First-principles data

CaAgMoCl₆ (P3̄1c, trigonal)
functional: r2SCAN+U+rVV10
Cl NQCC (absolute value): 21.9 MHz
highest NQR transition frequency for Cl: 11.8 MHz

CrO(SO₄) (Pnma, orthorhombic)
functional: r2SCAN+U
S NQCC (absolute value): 2.05 MHz
highest NQR transition frequency for S: 1.11 MHz

La2MgAlO6 (R-3)
functional: r2SCAN
Mg NQCC (absolute value): 1.92 MHz
highest NQR transition frequency for Mg: 0.575 MHz
electric field gradient V_zz at Al: 0.31 ×10²¹ V/m²
Al-site field-gradient asymmetry parameter: 0.00
Al NQCC (absolute value): 1.11 MHz
highest NQR transition frequency for Al: 0.332 MHz

VGe (P2₁3, cubic)
functional: r2SCAN
Ge NQCC (absolute value): 40.2 MHz
highest NQR transition frequency for Ge: 6.70 MHz